{"formula": "PaON", "sg": "P4/nmm, no. 129", "case": "(101)-oriented surface", "xc": "r²SCAN", "surface energy σ [J/m²]": 1.14}
{"formula": "CaPd₃H", "sg": "Pm3̄m, no. 221", "xc": "r²SCAN", "magnetic moment [Bohr magnetons per atom]": 0.00}
{"formula": "Ca2SmNi2", "sg": "C2/m", "xc": "GGA-PBEsol", "crystal density [g/cm^3]": 4.75, "density of states at the Fermi energy [per eV per atom]": 0.63}
{"formula": "ZnAl2Rh2O7", "sg": "P-1", "case": "(111) surface", "xc": "r²SCAN", "surface energy σ [J/m²]": 1.60}